[DD-PBE0 on HSE06 geometries] sapphire (aluminium oxide), F–N complex (FO–NO), charge -1, spin 1/2, about C1 symmetry, nucleus: O with 4 Al at 1.86 to 1.90 Å, 1.87 Å from the atom with the most spin (remark: this charge is never the stable one; the sign means little, as η is near 1): ¹⁷O quadrupole coupling constant = -2.00 MHz
[r²SCAN on HSE06 geometries] α-quartz silicon dioxide [P3₂21, No. 154], C–Na complex (C_O–Naᵢ), charge 0, spin 1/2, about C1 symmetry, nucleus: O with 2 Si at 1.60 Å, 2.79 Å from the atom with the most spin: ¹⁷O quadrupole coupling constant = -5.51 MHz, spin density integrated over the atom's Voronoi cell = 0.020 electrons